{"formula": "cubic ordered Mg₀.₇₅Cd₀.₂₅Te", "sg": "P4̄3m, cubic", "case": "Au incorporated on the Cd sublattice, chemically ordered alloy, elemental reservoirs (Δμi = 0 for all species)", "xc": "hybrid DFT (HSE06)", "remark": "not checked against measurements", "formation energy with Fermi level in mid gap [eV]": 1.49, "most stable charge with Fermi level in mid gap [e]": -1, "formation energy with Fermi level at valence band top (charge 0) [eV]": 2.08, "formation energy with Fermi level at valence band top (charge -1) [eV]": 2.87}